Computed values

* orthorhombic CoNi2 (Immm, no. 71): r2SCAN magnetization M 1.09 μB per atom
* orthorhombic Sc4SbS2 (Cmcm, no. 63): r2SCAN magnetization M 0.00 μB per atom
* cubic Pd6In2BH (Fm-3m, no. 225): r2SCAN magnetization M 0.00 μB per atom
* monoclinic Be3Al2C3 (Cm, no. 8): r2SCAN magnetization M 0.00 μB per atom